Calculated properties

Crystal & Symmetry & Functional & Result \\
\hline
InSeS & P2$_1$/c & G0W0 from r2SCAN & quasi-particle gap from single-shot GW 2.07 eV \\
Sc$_2$Zn$_2$O$_5$ & R3m & HSE06 & calculated band gap 4.26 eV \\